First-principles data

At the LDA level, the (100) surface of Cu2In2Sb (C2/m) (4.3 Å film) (remark: doubtful: it includes the strain energy of another functional's geometry) shows a surface formation energy of 0.75 J m-2. According to HSE06, the (100) surface of Cs2VF4 (I4/mmm) (8.5 Å film) (remark: not the ground state) has a surface formation energy of 0.33 J m-2. According to HSE06, tetragonal La2H5 (110) (I4_1/amd) (5.8 Å thick film) (remark: doubtful: it includes the strain energy of another functional's geometry) has a surface formation energy of 0.86 J m-2. At the LDA level, the (010) surface of K2N2Cl (C2/m) (12.6 Å film) (remark: doubtful: it includes the strain energy of another functional's geometry) shows a surface formation energy of 0.30 J m-2.